DFT-r2SCAN gives CuCo4InSe8 (F-43m) (at 600 K) a frequency at 50% cumulative lattice thermal conductivity of 45 1/cm and a frequency at 90% cumulative lattice thermal conductivity of 110 1/cm.

DFT-r2SCAN predicts that minrecordite (CaZn(CO3)2) (evaluated at temperature T = 300 K) has a frequency at 50% cumulative lattice thermal conductivity of 77 1/cm and a frequency at 90% cumulative lattice thermal conductivity of 195 1/cm.

DFT-r2SCAN predicts that trigonal LaInTeO6 (P-31c) (evaluated at temperature T = 300 K) has a frequency at 50% cumulative lattice thermal conductivity of 57 1/cm and a frequency at 90% cumulative lattice thermal conductivity of 160 1/cm.

DFT-r2SCAN gives cubic Ba2GaTaO6 (Fm-3m) (evaluated at temperature T = 600 K) a frequency at 50% cumulative lattice thermal conductivity of 85 1/cm and a frequency at 90% cumulative lattice thermal conductivity of 336 1/cm.

DFT-r2SCAN gives wurtzite-stannite Cu2HgSiS4 (evaluated at temperature T = 300 K) a frequency at 50% cumulative lattice thermal conductivity of 25 1/cm and a frequency at 90% cumulative lattice thermal conductivity of 68 1/cm.

r²SCAN+rVV10 predicts that orthorhombic PbO (Pnma) (evaluated at temperature T = 300 K) has a frequency at 50% cumulative lattice thermal conductivity of 44 1/cm and a frequency at 90% cumulative lattice thermal conductivity of 210 1/cm.

DFT-r2SCAN gives monoclinic LiInMo2O8 (C2/c) (evaluated at temperature T = 600 K) a frequency at 50% cumulative lattice thermal conductivity of 71 1/cm and a frequency at 90% cumulative lattice thermal conductivity of 449 1/cm.

DFT-r2SCAN gives Ca3TeO6 (P21/c) (at 300 K) a frequency at 50% cumulative lattice thermal conductivity of 64 1/cm and a frequency at 90% cumulative lattice thermal conductivity of 212 1/cm.